With r²SCAN, we obtain for a Zn atom (bonded to 4 O; 3.07 Å from the defect) at an O vacancy holding two H (charge 0; as two H on metals; the missing O was bonded to 2 Ga and 1 Zn; nearest metals Ga at 1.7 Å, Ga at 1.9 Å, Zn at 2.0 Å, Zn at 3.8 Å and In at 3.9 Å) in InGaZnO4 (amorphous) (remark: not checked against measurements; a learned potential made the glass; with the core hole its sign may differ) an initial-state ΔBE(Zn 1s) vs. the Zn mean in the defect-free film of 0.22 eV and a Zn 1s binding energy shift in the initial-state approximation, relative to the same atom without the defect of 0.07 eV.